Simulation summary

* gas-phase reaction PH2(NEt2) → PH2(NHEt) + C2H4: r²SCAN-D4//PBE0-D3(BJ) (remark: not checked against measurements) one-step enthalpy of the transition state relative to the reactants at 298 K 268.4 kJ mol⁻¹